First-principles data

When Sr3Sn12PSe14 (C2, monoclinic) is calculated with DFT-HSE06, the computed largest energy gap near the Fermi level is 0.459 eV and the computed energy gap between occupied and unoccupied states is 0.000 eV.
We ran MS1 on ordered Sc0.625In0.375N (R3m, rhombohedral) and found that its computed largest energy gap near the Fermi level is 1.196 eV and its computed energy gap between occupied and unoccupied states is 1.196 eV.
We ran PBEsol0 on the point defect As_Bi (site 1 of 2) in monoclinic barium bismuthate (C2/m, monoclinic) (12.5% As) and found that its computed largest energy gap near the Fermi level is 1.696 eV and its computed energy gap between occupied and unoccupied states is 1.696 eV.
We ran DD-RSH-CAM on Sb substituting for Bi in CsBiSe2 (R-3m) (1 in 7) and found that its computed largest energy gap near the Fermi level is 1.458 eV and its computed energy gap between occupied and unoccupied states is 1.458 eV.
We ran DFT-PBEsol on Cu3VSe4 (P-43m) and found that its computed largest energy gap near the Fermi level is 0.821 eV and its computed energy gap between occupied and unoccupied states is 0.821 eV.
We ran DD-r²SCANH on the point defect Nb_Ca in triclinic CaGe2O5 (16.7% Nb) (remark: doubtful: the moment doesn't fit the electron count, so bands are partly filled on this k-mesh) and found that its computed largest energy gap near the Fermi level is 3.116 eV, its computed energy gap between occupied and unoccupied states is 0.000 eV, its cell spin magnetic moment is 2.5 μ_B and its largest local spin magnetic moment μ_spin is 1.390 μ_B.
When the point defect Ir_Ru in CaRuO4 (I4_1/amd, tetragonal) (1 in 8) is calculated with DFT-HSE06, the computed largest energy gap near the Fermi level is 2.120 eV, the computed energy gap between occupied and unoccupied states is 2.120 eV, the cell spin magnetic moment is 1 μ_B and the largest local spin magnetic moment μ_spin is 0.927 μ_B.
We ran DFT (LDA) on Te substituting for Se in Zn4S3Se (P63mc) (1 in 6) and found that its computed largest energy gap near the Fermi level is 0.935 eV and its computed energy gap between occupied and unoccupied states is 0.935 eV.